formula & symmetry & case & experiment & method & remark & result \\
\hline
Ca2F3Cl & #160 & at 4 GPa & - & DFT (PBE) & - & computed band gap 6.28 eV \\
Ga2InPAs2 & #119 & - & - & PET-OMat-S (machine-learned potential) & - & elastic constant C44 43.47 GPa \\
ordered Cd0.2Hg0.4Zn0.4Te & #44 & +2.25% uniaxial strain along [100] & - & Stillinger-Weber (force field) & without LO-TO splitting & highest-frequency Γ mode without LO–TO splitting 265 cm⁻¹ \\
Li2CdSnGa2 & #160 & - & - & r2SCAN meta-GGA & - & computed band gap 0.00 eV \\
LiCrSi2O6 & #15 & spins alternating (001) planes & - & PBE+U & doubtful: it includes the strain energy of another functional's geometry & energy relative to the FM-initialized state 2.14 meV per Cr atom \\
CaCl2-type CaBr2 & #58 & +2.4% biaxial strain in the (100) plane & - & vdW-DF-cx & - & lowest zone-centre optic mode frequency (negative when imaginary) 47.55 cm⁻¹ \\
ordered Sn0.5Ge0.5Sb2Te4 & - & freestanding sheet, +0.8% uniaxial strain in its plane, at right angles to a shortest lattice vector & - & PBE+D3(BJ) & doubtful: the k-points may have missed a band edge, or a crossing of bands & computed band gap 0.17 eV \\
AuZn3 & R-3m & on the lattice of AuAg3 & - & DFT (PBEsol) & doubtful & DOS within ~0.2 eV of E_F 0.321 states/eV per atom; average electron speed at the Fermi level 10.50 10⁵ m/s \\
Nb3RuCN2 & #107 & at 6 GPa & - & rVV10 & - & DOS within ~0.2 eV of E_F 0.579 states/eV per atom \\
MoSi3C4 & P3m1 & - & - & DFT (PBEsol) & - & K_0 221 GPa \\
ZnTe & P6422 & +1.5% biaxial strain in the (0001) plane & unstrained ZnTe (zincblende, F-43m): band gap 2.3 eV & r2SCAN meta-GGA & - & computed direct gap E_g,dir 0.758 eV \\
GaP & #166 & - & - & r2SCAN meta-GGA & - & ΔE relative to the ZB phase 149.2 meV per atom \\
LiPd2FeO4 & #129 & - & - & r2SCAN meta-GGA & - & largest atomic spin magnetic moment 3.940 μB \\
ordered Sn0.2Si0.8C & #119 & - & - & DFT (PBE) & doubtful & m_h* (harmonic average over directions) 0.531 m0 \\
KLaTi2O6 & #38 & +2% uniaxial strain along [100] & - & DFT (PBEsol) & - & energy relative to the unstrained structure 3.677 meV per atom; σ_uniaxial (tensile > 0) 5.053 GPa \\
Pb3MgSnS5 & #107 & +1% biaxial strain in the (100) plane & - & DFT (PBEsol) & - & m_h* (harmonic average over directions) 0.223 m0; energy relative to the unstrained structure 1.350 meV per atom; direction-averaged in-plane stress σ_ip (positive for tension) 0.922 GPa \\
Na2GeO3 & #36 & - & - & mBJ & doubtful & m_h* (harmonic average over directions) 5.573 m0 \\
CaMgS2 & #123 & - & - & DFT (PBEsol) & - & elastic constant C33 144.9 GPa; elastic constant C44 38.52 GPa; isotropic Poisson ratio (VRH) 0.227; longitudinal wave velocity of the polycrystalline aggregate 6.980 km/s; transverse wave speed c_T in a polycrystalline solid 4.150 km/s; θ_D^el 502.8 K \\
YGaN2 & #123 & - & - & PW91 & - & formation energy from the elements -0.67 eV atom⁻¹ \\
portlandite CaH2O2 & - & +1.5% biaxial strain in the (0001) plane & - & PBE+D3(BJ) & - & lattice strain Δd/d_0 of the (0001) planes -0.823 % \\
LiAgCl2 & #31 & - & - & DFT (PBE) & - & m_h* (harmonic average over directions) 1.938 m0 \\
Ba2TiSiO6 & #225 & - & - & DFT (PBEsol) & - & volume per atom 11.6 Å³ per atom \\
SnMgO2 & P4/nmm & - & - & rev-vdW-DF2 & - & density 5.274 g/cm3; mean nearest-neighbor separation 2.149 Å; cell parameter a 3.110 Å; lattice constant c 11.39 Å; mean Mg-site bond distance (CN = 2) 2.135 Å \\
Nb2WVO8 & #47 & - & - & DFT (PBE) & doubtful: it includes the strain energy of another functional's geometry & formation energy from the elements -2.29 eV atom⁻¹ \\
ZnSnO2 & #99 & - & - & revPBE+D3(BJ) & doubtful & average electron effective mass 0.33 m0 \\
ordered Ga0.5Al0.5As0.5Sb0.5 & #160 & +1.6% biaxial strain in the (0001) plane, other dimensions held & - & MACE-MPA-0 (machine-learned potential) & - & lowest zone-centre optic mode frequency (negative when imaginary) 55.91 cm⁻¹ \\
ordered InP0.5Sb0.5 & #115 & - & - & PET-OMat-S (machine-learned potential) & - & Hill shear modulus 23.63 GPa; VRH Young's modulus 60.44 GPa; elastic constant C11 83.96 GPa; elastic constant C12 17.86 GPa; elastic constant C13 35.03 GPa; elastic constant C33 66.28 GPa \\
PtSi & #221 & at 1.5 GPa & - & MACE-MPA-0 (machine-learned potential) & without LO-TO splitting & highest-frequency Γ mode without LO–TO splitting 45 cm⁻¹ \\
Ge3Si2C & #119 & - & - & PW91 & - & formation energy from the elements 0.39 eV atom⁻¹ \\
trigonal Se & #152 & - & bulk modulus 7.9 GPa (298 K, isothermal, crystalline) & DFT (PBE) & doubtful: it relaxed to a cell whose proportions differ from the given one's by over 8% & K_0 25 GPa \\
SrTiPt2Ga2 & #44 & at 0.5 GPa & - & DFT (PBE) & - & volume per atom 19.9 Å³ per atom \\
ScGa2AlO6 & #8 & - & - & SevenNet-l3i5 (machine-learned potential) & - & Hill shear modulus 69.87 GPa; VRH Young's modulus 181.4 GPa; isotropic Poisson ratio (VRH) 0.298; longitudinal wave velocity of the polycrystalline aggregate 7.326 km/s; transverse wave speed c_T in a polycrystalline solid 3.930 km/s; θ_D^el 582.5 K \\